Calculated properties

We ran PBEsol on Ta3Zr2NbSn2 (Pm) and found that its mean nearest-neighbour (NN) distance of niobium for a coordination number of 14 is 3.116 Å and its mean nearest-neighbour (NN) distance of zirconium for a coordination number of 14 is 3.122 Å.
When Ti3Nb2Ru5 (P2/m) is calculated with r2SCAN, the mean nearest-neighbour (NN) distance of niobium for a coordination number of 14 is 2.884 Å.